Calculations on orthorhombic Pca2₁ HfO$_{2}$ ((001) thin film under -1% epitaxial strain, equal biaxial, single-domain, Cartesian 1 along the longest lattice vector, 3 along +P with fluorite as the zero of polarization) with DFT (LDA) (remark: not checked against measurements) yield a stiffness tensor element c$_{44}$ of 98 GPa, a stiffness tensor element c$_{55}$ of 108 GPa and a stiffness tensor element c$_{66}$ of 154 GPa.
Calculations on polar orthorhombic (Pca21) Hf$_{0.75}$Zr$_{0.25}$O$_{2}$ with Ga on 6.25% of the cation sites and compensating vacancies on 1.56% of the O sites (σ = 0, Hf$_{23}$Zr$_{7}$Ga$_{2}$O$_{63}$ SQS (one configuration), monodomain, direction 1 = longest axis, direction 3 = +P defined from the fluorite structure) with r2SCAN+rVV10 (remark: not checked against measurements) yield a stiffness tensor element c$_{44}$ of 80 GPa, a stiffness tensor element c$_{55}$ of 72 GPa and a stiffness tensor element c$_{66}$ of 112 GPa.
Calculations on polar orthorhombic (Pca21) Hf$_{0.5}$Zr$_{0.5}$O$_{2}$ with Y on 6.25% of the cation sites and compensating vacancies on 1.56% of the O sites (σ = 0, Hf$_{15}$Zr$_{15}$Y$_{2}$O$_{63}$ SQS (one configuration), monodomain, direction 1 = longest axis, direction 3 = +P defined from the fluorite structure) with DFT (LDA) (remark: not checked against measurements) yield a stiffness tensor element c$_{44}$ of 85 GPa, a stiffness tensor element c$_{55}$ of 85 GPa and a stiffness tensor element c$_{66}$ of 121 GPa.
Calculations on polar orthorhombic (Pca21) ZrO$_{2}$ with Y on 6.25% of the cation sites and compensating vacancies on 1.56% of the O sites (σ = 0, Zr$_{30}$Y$_{2}$O$_{63}$ SQS (one configuration), monodomain, direction 1 = longest axis, direction 3 = +P defined from the fluorite structure) with DFT-PBEsol (remark: not checked against measurements) yield a stiffness tensor element c$_{44}$ of 76 GPa, a stiffness tensor element c$_{55}$ of 73 GPa and a stiffness tensor element c$_{66}$ of 106 GPa.
Calculations on o-ZrO$_{2}$ (Pca2₁, polar) with 3.12% of O sites vacant and uncompensated (Zr$_{32}$O$_{62}$ cell, single-domain (111) film at -2% equibiaxial strain, index 1 for the long axis and 3 for the direction of polarization with respect to fluorite) with DFT-r2SCAN (remark: not checked against measurements) yield a stiffness tensor element c$_{44}$ of 89 GPa, a stiffness tensor element c$_{55}$ of 95 GPa and a stiffness tensor element c$_{66}$ of 133 GPa.
Calculations on polar orthorhombic (Pca21) ZrO$_{2}$ with Fe on 12.5% of the cation sites and compensating vacancies on 3.12% of the O sites (σ = 0, Zr$_{28}$Fe$_{4}$O$_{62}$ SQS (one configuration), monodomain, direction 1 = longest axis, direction 3 = +P defined from the fluorite structure) with DFT-r2SCAN (remark: not checked against measurements; the polar phase is strongly distorted) yield a stiffness tensor element c$_{44}$ of 66 GPa, a stiffness tensor element c$_{55}$ of 51 GPa and a stiffness tensor element c$_{66}$ of 77 GPa.
Calculations on polar orthorhombic (Pca21) ZrO$_{2}$ with Ca on 3.12% of the cation sites and compensating vacancies on 1.56% of the O sites (σ = 0, Zr$_{31}$CaO$_{63}$ SQS (one configuration), monodomain, direction 1 = longest axis, direction 3 = +P defined from the fluorite structure) with DFT-HSE06 (remark: not checked against measurements) yield a stiffness tensor element c$_{44}$ of 84 GPa, a stiffness tensor element c$_{55}$ of 74 GPa and a stiffness tensor element c$_{66}$ of 110 GPa.
Calculations on polar orthorhombic (Pca21) ZrO$_{2}$ with Er on 6.25% of the cation sites and compensating vacancies on 1.56% of the O sites ((001)-oriented film, ε = +2% (biaxial), one Zr$_{30}$Er$_{2}$O$_{63}$ special quasirandom structure, monodomain, x1 along the long cell axis, x3 along P referenced to fluorite) with DFT (LDA) (remark: not checked against measurements) yield a stiffness tensor element c$_{44}$ of 78 GPa, a stiffness tensor element c$_{55}$ of 70 GPa and a stiffness tensor element c$_{66}$ of 98 GPa.
Calculations on charge-compensated Y/Sc co-doped polar orthorhombic ZrO$_{2}$ (Pca2_1) with Y on 6.25% and Sc on 6.25% of cation sites and vacancies on 3.12% of O sites (σ = 0, Zr$_{28}$Y$_{2}$Sc$_{2}$O$_{62}$ SQS (one configuration), monodomain, direction 1 = longest axis, direction 3 = +P defined from the fluorite structure) with DFT-r2SCAN (remark: not checked against measurements; a more distorted form of the stress-free polar phase is lower) yield a stiffness tensor element c$_{44}$ of 70 GPa, a stiffness tensor element c$_{55}$ of 62 GPa and a stiffness tensor element c$_{66}$ of 93 GPa.
Calculations on polar orthorhombic (Pca21) ZrO$_{2}$ with Si on 3.12% of the cation sites (σ = 0, Zr$_{31}$SiO$_{64}$ SQS (one configuration), monodomain, direction 1 = longest axis, direction 3 = +P defined from the fluorite structure) with r2SCAN+rVV10 (remark: not checked against measurements) yield a stiffness tensor element c$_{44}$ of 78 GPa, a stiffness tensor element c$_{55}$ of 72 GPa and a stiffness tensor element c$_{66}$ of 110 GPa.
With DFT-PBEsol, we obtain for charge-compensated La/Al co-doped polar orthorhombic Hf$_{0.5}$Zr$_{0.5}$O$_{2}$ (Pca2_1) with La on 3.12% and Al on 3.12% of cation sites and vacancies on 1.56% of O sites (σ = 0, Hf$_{15}$Zr$_{15}$LaAlO$_{63}$ SQS (one configuration), monodomain, direction 1 = longest axis, direction 3 = +P defined from the fluorite structure) (remark: not checked against measurements) a stiffness tensor element c$_{44}$ of 83 GPa, a stiffness tensor element c$_{55}$ of 82 GPa and a stiffness tensor element c$_{66}$ of 114 GPa.
Calculations on polar orthorhombic (Pca21) ZrO$_{2}$ with Al on 6.25% of the cation sites and compensating vacancies on 1.56% of the O sites ((001)-oriented film, ε = 0% (biaxial), one Zr$_{30}$Al$_{2}$O$_{63}$ special quasirandom structure, monodomain, x1 along the long cell axis, x3 along P referenced to fluorite) with DFT (LDA) (remark: not checked against measurements) yield a stiffness tensor element c$_{44}$ of 68 GPa, a stiffness tensor element c$_{55}$ of 59 GPa and a stiffness tensor element c$_{66}$ of 101 GPa.
Calculations on polar orthorhombic (Pca21) ZrO2 with Sc on 3.12% of the cation sites and Cl on 1.56% of the anion sites (stress-free, one quasi-random Zr31ScO63Cl cell, single domain, axis 1 the long one and 3 along the polarization as counted from fluorite) with DFT-r2SCAN (remark: not checked against measurements) yield a stiffness tensor element c$_{44}$ of 83 GPa, a stiffness tensor element c$_{55}$ of 80 GPa and a stiffness tensor element c$_{66}$ of 117 GPa.
Calculations on polar orthorhombic (Pca21) HfO2 with Y on 6.25% of the cation sites and Ta on 6.25% of the cation sites ((001) film at +2% biaxial strain, one quasi-random Hf28Y2Ta2O64 cell, single domain, axis 1 the long one and 3 along the polarization as counted from fluorite) with DFT (LDA) (remark: not checked against measurements) yield a stiffness tensor element c$_{44}$ of 90 GPa, a stiffness tensor element c$_{55}$ of 83 GPa and a stiffness tensor element c$_{66}$ of 118 GPa.
Calculations on polar orthorhombic (Pca21) Hf0.5Zr0.5O2 with Gd on 6.25% of the cation sites and compensating vacancies on 1.56% of the O sites ((111) film at +1% biaxial strain, one quasi-random Hf15Zr15Gd2O63 cell, single domain, axis 1 the long one and 3 along the polarization as counted from fluorite) with DFT-r2SCAN (remark: not checked against measurements) yield a stiffness tensor element c$_{44}$ of 81 GPa, a stiffness tensor element c$_{55}$ of 67 GPa and a stiffness tensor element c$_{66}$ of 104 GPa.
With DFT (LDA), we obtain for polar orthorhombic (Pca21) ZrO$_{2}$ with Sc on 6.25% of the cation sites and compensating vacancies on 1.56% of the O sites ((111)-oriented film, ε = -2% (biaxial), one Zr$_{30}$Sc$_{2}$O$_{63}$ special quasirandom structure, monodomain, x1 along the long cell axis, x3 along P referenced to fluorite) (remark: not checked against measurements) a stiffness tensor element c$_{44}$ of 82 GPa, a stiffness tensor element c$_{55}$ of 92 GPa and a stiffness tensor element c$_{66}$ of 126 GPa.